{"formula": "CsRbCdHgSb2", "sg": "P3m1", "xc": "DFT-r2SCAN", "lattice parameter along the a axis [Å]": 4.871, "lattice parameter c [Å]": 11.41}
{"formula": "Na₅CuO₂Te", "sg": "P4/mmm", "case": "point defect Cuᵢ×, 36-atom cell, from the pure elements", "xc": "r2SCAN+D4", "defect formation enthalpy ΔH_f [eV]": 2.45}
{"formula": "Ag₂HgGeS₃Te(010) surface", "sg": "Cm", "case": "8.0 Å film", "xc": "WC", "conduction band minimum below the vacuum level [eV]": 4.38}
{"formula": "BaIrRhSi₂(100) surface", "sg": "I4̄m2", "case": "4.1 Å film", "xc": "WC", "calculated electronic band gap [eV]": 0.00}
{"formula": "Zr2NbIn", "sg": "P4/mmm", "xc": "PBEsol+DMFT", "calculated electronic band gap [eV]": 0.00}
{"formula": "Te₂As₂S", "sg": "R3̄m", "case": "two-dimensional structure, 3 layers", "xc": "vdW-DF-cx", "conduction band minimum below the vacuum level [eV]": 4.18}
{"formula": "BeZn₃SeS₃", "sg": "R3m", "xc": "PET-MAD-S 1.6 (machine-learned potential)", "average volume per atom [Å³ per atom]": 18.9}
{"formula": "TiMo2S5Se", "sg": "Cm", "case": "sheet, 2 layers", "xc": "HISS", "calculated minimum direct band gap [eV]": 0.704}